Calculated properties

tantalum disilicide (P6$_2$22), Ta lattice sites left vacant at random, concentration 10% on the tantalum sublattice, 3.2 per 100 sites overall
functional: r2SCAN on PBEsol geometries
g(E$_F$), electronic density of states per atom at the Fermi level: 0.26 states/(eV atom)

cobalt disilicide (Fm$\bar{3}$m), freestanding 1.12 nm (111) film, 11 atomic planes, both surfaces truncated at the Si plane 1.53 Å above the next Si plane
functional: PBEsol on rescaled r2SCAN geometries
g(E$_F$), electronic density of states per atom at the Fermi level: 0.447 states/(eV atom)

Al3Ti (I4/mmm), randomly placed Ti vacancies, D022 structure, 12.0 per 100 lattice sites, or 48% of the Ti sites
functional: LDA on PBEsol geometries
remark: many defects may have changed form on relaxing; a cell changed shape, which a film might not allow
g(E$_F$), electronic density of states per atom at the Fermi level: 0.47 states/(eV atom)

titanium mononitride (Fm$\bar{3}$m), isolated [110] nanowire with a diameter of 0.98 nm, made, modeled as a periodic Ti$_{12}$N$_{12}$ cell of 24 atoms
functional: PBEsol on rescaled r2SCAN geometries
remark: a lower magnetic state may have been missed
g(E$_F$), electronic density of states per atom at the Fermi level: 0.355 states/(eV atom)

nickel monosilicide (Pnma), freestanding 1.17 nm (010) film, 7 layers of atoms, upper face decorated with ordered nitrogen adatoms at an areal density of 3.5 nm⁻²
functional: RPBE on rescaled r2SCAN geometries
density of states at the Fermi energy per conductor atom: 0.291 states/(eV atom)

titanium disilicide (Fddd), freestanding 0.64 nm (001) film, 3-atomic-layer slab with an ordered overlayer of 5.1 H atoms per nm² adsorbed on its upper surface, axes chosen so that a < b < c
functional: RPBE on rescaled r2SCAN geometries
density of states at the Fermi energy per conductor atom: 0.557 states/(eV atom)

zirconium mononitride (Fm$\bar{3}$m), isolated [100] nanowire with a diameter of 0.78 nm, made, modeled as a periodic Zr$_9$N$_9$ cell of 18 atoms
functional: PBEsol on rescaled r2SCAN geometries
g(E$_F$), electronic density of states per atom at the Fermi level: 0.386 states/(eV atom)

metallic rhodium (Fm$\bar{3}$m), isolated [111] nanowire with a diameter of 0.43 nm, made, 7 atoms/cell
functional: PBEsol on rescaled r2SCAN geometries
remark: functionals differ widely on its moments; a lower magnetic state may have been missed
g(E$_F$), electronic density of states per atom at the Fermi level: 1.22 states/(eV atom)

palladium silicide (P$\bar{6}$2m), anti-site disordering, long-range atomic order 0.90, ordered limit 1, random limit 0
functional: r2SCAN on PBEsol geometries
remark: a cell changed shape, which a film might not allow
g(E$_F$), electronic density of states per atom at the Fermi level: 0.21 states/(eV atom)
energy per atom relative to the perfect crystal: 0.070 eV per atom

copper (Fm$\bar{3}$m), freestanding 1.14 nm (110) film, thickness of 9 atomic planes
functional: PBEsol on rescaled r2SCAN geometries
g(E$_F$), electronic density of states per atom at the Fermi level: 0.279 states/(eV atom)

Mo$_3$Al (Pm$\bar{3}$n), anti-site disordering, long-range atomic order 0.89, ordered limit 1, random limit 0
functional: LDA on PBEsol geometries
g(E$_F$), electronic density of states per atom at the Fermi level: 0.48 states/(eV atom)
energy per atom relative to the perfect crystal: 0.054 eV per atom

titanium aluminide (P4/mmm), freestanding 3.05 nm (001) film, 15 atomic monolayers, Al termination top and bottom, 4-atom cell indexing
functional: r2SCAN meta-GGA
g(E$_F$), electronic density of states per atom at the Fermi level: 0.749 states/(eV atom)

elemental silver (Fm$\bar{3}$m), isolated [111] nanowire with a diameter of 0.77 nm, made, 19 atoms/cell
functional: r2SCAN meta-GGA
g(E$_F$), electronic density of states per atom at the Fermi level: 0.326 states/(eV atom)

NbP (I41md), free-standing 0.42 nm diameter [110] nanowire, 4 atoms per repeat, as Nb2P2
functional: r2SCAN meta-GGA
remark: the relaxation wasn't fully converged; magnetic here, unlike the bulk, perhaps spuriously
g(E$_F$), electronic density of states per atom at the Fermi level: 0.242 states/(eV atom)

Al$_2$Y (Fd$\bar{3}$m), Y lattice sites left vacant at random, concentration 18% on the yttrium sublattice, 5.9 per 100 sites overall
functional: DFT (PBEsol)
g(E$_F$), electronic density of states per atom at the Fermi level: 0.51 states/(eV atom)

ruthenium aluminide (Pm$\bar{3}$m), freestanding 1.9 nm (110) film, 9 layers of atoms, upper face decorated with ordered hydrogen adatoms at an areal density of 7.9 nm⁻²
functional: r2SCAN meta-GGA
remark: a slightly lower magnetic state may exist
density of states at the Fermi energy per conductor atom: 0.824 states/(eV atom)

TaN (Fm-3m), randomly placed Al atoms on Ta sites, 5.8 per 100 lattice sites, or 12% of the Ta sites
functional: DFT (PBEsol)
remark: the perfect host distorts too
g(E$_F$), electronic density of states per atom at the Fermi level: 0.29 states/(eV atom)

nickel monoaluminide (Pm$\bar{3}$m), freestanding 1.07 nm (111) film, 13 atomic layers thick, Al-terminated top and bottom, top side covered with 7.1 ordered O adatoms per nm²
functional: r2SCAN meta-GGA
density of states at the Fermi energy per conductor atom: 0.250 states/(eV atom)

molybdenum (Im$\bar{3}$m), H atoms randomly occupying interstitial sites, defect-to-lattice-site ratio 6.0:100
functional: LDA on PBEsol geometries
g(E$_F$), electronic density of states per atom at the Fermi level: 0.63 states/(eV atom)

amorphous Ru80O20, melt-quenched
functional: LDA on PBEsol geometries
remark: a learned potential made the glass
total DOS per atom at the Fermi energy: 0.87 states/(eV atom)

Al$_3$Ni (Pnma), anti-site disordering, long-range atomic order 0.00, ordered limit 1, random limit 0
functional: DFT (PBEsol)
remark: the lattice partly rebuilt itself on relaxing; a cell changed shape, which a film might not allow
g(E$_F$), electronic density of states per atom at the Fermi level: 0.34 states/(eV atom)
energy per atom relative to the perfect crystal: 0.158 eV per atom

nickel disilicide (Fm$\bar{3}$m), isolated [110] nanowire with a diameter of 1.02 nm, made, modeled as a periodic Ni$_8$Si$_{16}$ cell of 24 atoms
functional: r2SCAN meta-GGA
g(E$_F$), electronic density of states per atom at the Fermi level: 0.286 states/(eV atom)

Pt$_2$Al$_3$ (P$\bar{3}$m1), Al randomly substituted for Pt, concentration 15% on the platinum sublattice, 6.0 per 100 sites overall
functional: DFT (PBEsol)
g(E$_F$), electronic density of states per atom at the Fermi level: 0.20 states/(eV atom)

Ni$_3$Si (amorphous), melt-quench model
functional: r2SCAN on PBEsol geometries
remark: one sample is partly crystalline; a learned potential made the glass
total DOS per atom at the Fermi energy: 0.69 states/(eV atom)
energy above the Pm-3m crystal: 0.135 eV/atom

molybdenum disilicide (I4/mmm), freestanding 0.91 nm (110) film, thickness of 4 atomic planes
functional: PBEsol + non-self-consistent spin-orbit coupling on rescaled r2SCAN geometries
g(E$_F$), electronic density of states per atom at the Fermi level: 0.330 states/(eV atom)

tantalum monocarbide (Fm$\bar{3}$m), N randomly substituted for C, concentration 12% on the carbon sublattice, 5.8 per 100 sites overall
functional: r2SCAN on PBEsol geometries
g(E$_F$), electronic density of states per atom at the Fermi level: 0.30 states/(eV atom)

aluminum (Fm$\bar{3}$m), N atoms randomly occupying interstitial sites, defect-to-lattice-site ratio 12.0:100
functional: r2SCAN on PBEsol geometries
g(E$_F$), electronic density of states per atom at the Fermi level: 0.32 states/(eV atom)

Cu$_{65}$N$_{35}$ (amorphous), melt-quench model
functional: LDA on PBEsol geometries
remark: some light atoms bonded to each other; partly a metal with trapped N2 molecules; its elements have begun to separate, so it may depend on the cell's size; not fully relaxed; a learned potential made the glass
total DOS per atom at the Fermi energy: 0.21 states/(eV atom)

iridium (Fm$\bar{3}$m), freestanding 1.16 nm (100) film, 6 layers of atoms, upper face decorated with ordered oxygen adatoms at an areal density of 6.7 nm⁻²
functional: RPBE on rescaled r2SCAN geometries
density of states at the Fermi energy per conductor atom: 1.16 states/(eV atom)

PtAl (P2$_1$3), freestanding 0.73 nm (100) film, thickness 6 atomic layers, two mixed Al/Pt surfaces, each cut 0.92 Å above the underlying Al/Pt layer
functional: r2SCAN meta-GGA
g(E$_F$), electronic density of states per atom at the Fermi level: 0.322 states/(eV atom)

vanadium disilicide (P6$_2$22), V randomly substituted for Si, concentration 9% on the silicon sublattice, 5.8 per 100 sites overall
functional: r2SCAN on PBEsol geometries
g(E$_F$), electronic density of states per atom at the Fermi level: 0.50 states/(eV atom)

tantalum metal (Im$\bar{3}$m), isolated [100] nanowire with a diameter of 1.06 nm, made, 16 atoms/cell
functional: PBEsol + non-self-consistent spin-orbit coupling on rescaled r2SCAN geometries
remark: run without spin, though it may be magnetic
g(E$_F$), electronic density of states per atom at the Fermi level: 1.38 states/(eV atom)